First-principles data

crystal & space group & system & functional & remark & result \\
\hline
Ba4Ti3O10 & Fmm2 & interstitial O & r2SCAN with HSE06 band edges & - & (2+/0) level relative to the valence band maximum 0.35 eV \\
ordered Mg$_{0.5}$Cd$_{0.25}$Zn$_{0.25}$O & No. 121 & substitutional vanadium impurity at the magnesium site & r2SCAN with HSE06 band edges & further charges may be stable & (3+/2+) level relative to the valence band maximum 1.22 eV; (3+/2+) level's depth below the conduction band minimum 1.77 eV; (2+/+) level relative to the valence band maximum 2.13 eV; (2+/+) level's depth below the conduction band minimum 0.86 eV \\
Na$_{2}$PtSe$_{2}$ & No. 36 & V$_{Se}$ defect, site 4a at 0 0.05 0.26 & HSE06 hybrid DFT & - & (+/0) level relative to the valence band maximum 0.36 eV; donor ionization energy (+/0) 1.47 eV; acceptor ionization energy (0/-) 1.70 eV; (0/-) level's depth below the conduction band minimum 0.13 eV; (-/2-) level relative to the valence band maximum 1.70 eV; (-/2-) level's depth below the conduction band minimum 0.13 eV \\
ordered BeSn$_{0.5}$Ge$_{0.5}$As$_{2}$ & No. 82 & Fe$_{Sn}$ defect & HSE06 hybrid DFT & further charges may be stable & (-/2-) level relative to the valence band maximum 0.82 eV; (-/2-) level's depth below the conduction band minimum 0.49 eV \\
BaAl(BO$_{3}$)F$_{2}$ & No. 190 & V$_{Al}$ defect & r2SCAN with HSE06 band edges & - & (3+/2+) level relative to the valence band maximum 0.35 eV; (3+/2+) level's depth below the conduction band minimum 7.95 eV \\
TlLuTe$_{2}$ & No. 166 & F$_{Te}$ defect & HSE06 hybrid DFT & further charges may be stable & (+/0) level relative to the valence band maximum 0.67 eV; donor ionization energy (+/0) 0.29 eV \\
stannite CuZn$_{2}$InS$_{4}$ & No. 121 & N$_{S}$ defect & HSE06 hybrid DFT & further charges may be stable & acceptor ionization energy (0/-) 0.39 eV; (0/-) level's depth below the conduction band minimum 1.65 eV \\
Cu2MgSnSe4 & I-4 & F on Se's site & HSE06 hybrid DFT & further charges may be stable & (+/-) level relative to the valence band maximum 0.70 eV; (+/-) level's depth below the conduction band minimum 0.27 eV \\
AgBiP$_{2}$Se$_{6}$ & No. 148 & F$_{Se}$ defect, site 18f at 0.0 0.37 0.63 & HSE06 hybrid DFT & - & (+/-) level relative to the valence band maximum 0.99 eV; (+/-) level's depth below the conduction band minimum 1.05 eV \\
TlPt$_{2}$Se$_{3}$ & No. 164 & F$_{Se}$ defect & HSE06 hybrid DFT & - & (+/0) level relative to the valence band maximum 0.22 eV; donor ionization energy (+/0) 0.77 eV; acceptor ionization energy (0/-) 0.77 eV; (0/-) level's depth below the conduction band minimum 0.22 eV \\
Cu$_{2}$SiSeS$_{2}$ & No. 44 & Pm$_{Cu}$ defect & HSE06 hybrid DFT & further charges may be stable; 4f levels left out & (2+/+) level relative to the valence band maximum 0.87 eV; (2+/+) level's depth below the conduction band minimum 0.40 eV; (+/0) level relative to the valence band maximum 0.95 eV; donor ionization energy (+/0) 0.31 eV \\
Na$_{4}$HgP$_{2}$ & No. 166 & Hg$_{P}$ defect & HSE06 hybrid DFT & further charges may be stable & (+/0) level relative to the valence band maximum 0.92 eV; donor ionization energy (+/0) 0.67 eV; acceptor ionization energy (0/-) 1.54 eV; (0/-) level's depth below the conduction band minimum 0.04 eV \\